Simulation summary

Ca2CdSe3 [C2/c]
functional: r2SCAN
ε_elec from r2SCAN: 6.28

Mo2Mg3O9 [P21/m]
functional: r2SCAN
ε_elec from r2SCAN: 2.87

Mg2SrO3 [Immm]
functional: r2SCAN
ε_elec from r2SCAN: 3.27

Ba4NaSb3O12 [Im-3m]
functional: r2SCAN
ε_elec from r2SCAN: 3.98

Ba2NCl [R-3m]
functional: r2SCAN
ε_elec from r2SCAN: 4.73

Zn3MgS4 [P-43m]
functional: r2SCAN
ε_elec from r2SCAN: 4.97

Zn2GeS4 [I-4]
functional: r2SCAN
ε_elec from r2SCAN: 5.71

CClF3 [Cmc21]
functional: r2SCAN
ε_elec from r2SCAN: 2.02

cubic perovskite ZrCaO3
functional: r2SCAN
ε_elec from r2SCAN: 4.23

AgCuHgSiS4 [I-4]
functional: r2SCAN
ε_elec from r2SCAN: 8.02

AlGaAg2Te4 [I-4]
functional: r2SCAN
ε_elec from r2SCAN: 8.66

Mg2Cd2Te3Se [C2]
functional: r2SCAN
ε_elec from r2SCAN: 5.85

Bi2SrO6 [P-31m]
functional: r2SCAN
ε_elec from r2SCAN: 3.93

ZrBa4N4 [P-1]
functional: r2SCAN
ε_elec from r2SCAN: 6.86

TiSn2O4 [P42/mbc]
functional: r2SCAN
ε_elec from r2SCAN: 6.42

Pb3SrS4 [P4/mmm]
functional: r2SCAN
ε_elec from r2SCAN: 10.91

AlGaCu2Te4 [I-4]
functional: r2SCAN
ε_elec from r2SCAN: 9.98

GaCuOSe [P21/c]
functional: r2SCAN
ε_elec from r2SCAN: 6.62

Zn8Y2Ba2O13 [Cm]
functional: r2SCAN
ε_elec from r2SCAN: 3.92

Li3KSiO4 [I4/m]
functional: r2SCAN
ε_elec from r2SCAN: 2.58

CdBa2Te3 [Pnma]
functional: r2SCAN
ε_elec from r2SCAN: 6.48

BiCdO3 [R3]
functional: r2SCAN
ε_elec from r2SCAN: 6.07

CuLaTeSe [P21/c]
functional: r2SCAN
ε_elec from r2SCAN: 11.17

W3TeO12 [P1]
functional: r2SCAN
ε_elec from r2SCAN: 5.42

TaTiGaO6 [P42nm]
functional: r2SCAN
ε_elec from r2SCAN: 5.48

beta-Ge3N4
functional: r2SCAN
ε_elec from r2SCAN: 4.77

SnSiO3 [P2/c]
functional: r2SCAN
ε_elec from r2SCAN: 3.68

AlCuTeS [Cc]
functional: r2SCAN
ε_elec from r2SCAN: 7.51

Ti2ZrO6 [P1]
functional: r2SCAN
ε_elec from r2SCAN: 5.91

SnCu2Tl2Te4 [Fmm2]
functional: r2SCAN
ε_elec from r2SCAN: 15.26

WTaAgO6 [R3]
functional: r2SCAN
ε_elec from r2SCAN: 5.92

MoCdTeO6 [P-421m]
functional: r2SCAN
ε_elec from r2SCAN: 4.46